Formula; Space group; Case; Theory; Remark; ²⁹Si a_iso [MHz]; Anisotropic part b of the silicon-29 hyperfine interaction (where A∥ = a + 2b) [MHz]
3C-CSi; F-43m; vacancy–vacancy complex (V_C–V_Si), 3C polytype, charge -1, spin 1/2, about Cs symmetry, nucleus: Si with 4 C at 1.88 to 1.89 Å, 4.63 Å from the atom with the most spin, mean of 2 alike; PBEsol on HSE06 geometries; the isotropic part lacks core polarization; -5.62; -1.11
diamond cubic Si; -; Ti interstitial defect (Ti_i), charge +2, spin 1, about C3v symmetry, nucleus: Si with 4 Si at 2.34 to 2.42 Å and 1 Ti at 2.51 Å, 2.51 Å from the atom with the most spin; r2SCAN on HSE06 geometries; the isotropic part lacks core polarization; 9.54; 0.29
beta-N4Si3; -; O–O complex (O_N–O_i), charge 0, spin 1/2, on the N site with 3 Si at a mean 1.73 Å, about Cs symmetry, nucleus: Si with 4 N at 1.73 to 1.77 Å, 2.49 Å from the atom with the most spin; DFT-HSE06; the isotropic part lacks core polarization; -2.60; -0.58
zinc-blende GeSi; F-43m; vacancy–F complex (V_Ge–F_i), an ordered alloy, charge -1, spin 1, about Cs symmetry, nucleus: Si with 4 Ge at 2.40 to 2.42 Å, 2.42 Å from the atom with the most spin, mean of 2 alike, the higher in isotropic coupling's size of 2 such; r2SCAN on HSE06 geometries; the isotropic part lacks core polarization; -14.4; -2.67
low quartz (O2Si); -; N interstitial defect (N_i), charge 0, spin 1/2, about C1 symmetry, nucleus: Si with 4 O at 1.61 to 1.62 Å, 2.74 Å from the atom with the most spin; r2SCAN on HSE06 geometries; the isotropic part lacks core polarization; 0.45; -0.53
orthorhombic N2OSi2; Cmc2_1; vacancy on the Si sublattice (V_Si), charge +1, spin 1/2, about C1 symmetry, nucleus: Si with 1 O at 1.62 Å and 3 N at 1.71 to 1.74 Å, 3.49 Å from the atom with the most spin; r2SCAN on HSE06 geometries; "the state is in doubt; the isotropic part lacks core polarization"; 9.39; -0.33
monoclinic HfO2; -; Si atom occupying a Hf lattice site (Si_Hf), charge +1, spin 1/2, about C1 symmetry, nucleus: Si with 5 O at 1.71 to 1.88 Å, part of the defect, 2.76 Å from the atom with the most spin; DFT-HSE06; the isotropic part lacks core polarization; 15.9; -0.49